compound, symmetry, system, theory, average binding energy per H atom in the voids [eV], volumetric swelling on hydrogen uptake [%], inserted H per f.u.
Nb2Mo2MnBeAlSi, Fmmm, element: H, r2SCAN, 0.07, 1.6, 1